Calculated properties

formula  space group  system  method  remark  result
Ti6CO2(001)  Pnnm  13.3 Å thick  PBEsol  -  electron work function 3.19 eV
LiBaBiICl5  P1  -  HSE06  -  calculated bandgap 4.34 eV
MnO2  Fd-3m  iron substituting for manganese, 1 out of 8  r²SCAN  not the ground state  unit-cell edge length a 8.018 angstrom; average distance from the dopant site to its 6 nearest neighbors 1.884 angstrom; lattice volume change on a per-atom basis -0.547 %
Ca5ZnIn4  P4/mmm  -  PET-OMat-S (machine-learned potential)  doubtful: it relaxed to a cell whose proportions differ from the given one's by over 8%  formation enthalpy -0.44 eV atom⁻¹
alpha-Sr2VO4  -  nickel substituting for vanadium, 1 out of 5  r²SCAN+rVV10  -  electronic DOS in a window of about ±0.4 eV centered on the Fermi energy 0.176 states/eV per atom; spin polarization around the Fermi energy 93.88 %; total spin magnetic moment of the cell 4 μB; maximum site-projected spin moment 1.631 μB
Y2GeCl2  R-3m  2D slab, thickness of 2 layers  vdW-DF2  -  cleavage energy 0.20 J m⁻²
MnNi3Zn2  P-3m1  (10-10) surface, 3.5 Å film  HSE12  -  electronic DOS in a window of about ±0.2 eV centered on the Fermi energy 0.188 states/eV per atom; spin polarization around the Fermi energy -1.84 %
Ba2YSnO6  Fm-3m  -  PBEsol  -  bulk modulus 127 GPa
PdNb2Te4Se2  Cm  -  rVV10  -  electronic DOS in a window of about ±0.4 eV centered on the Fermi energy 0.312 states/eV per atom; mixing energy relative to PdNb2Se6 and PdNb2Te6 in the C2/m structure 0.265 meV/atom
NiAs-type AlAs  -  bismuth substituting for aluminum, 1 out of 18  PBEsol  doubtful  electronic DOS in a window of about ±0.4 eV centered on the Fermi energy 0.239 states/eV per atom
VCr8(100)  I4/mmm  4.2 Å thick  r²SCAN+rVV10  doubtful: the cells may be in different spin or electronic states, so their differences needn't come from the stated change  electronic DOS in a window of about ±0.2 eV centered on the Fermi energy 0.757 states/eV per atom
monoclinic WP2  -  bismuth substituting for tungsten, 1 out of 12  HSE06  -  electronic DOS in a window of about ±0.4 eV centered on the Fermi energy 0.256 states/eV per atom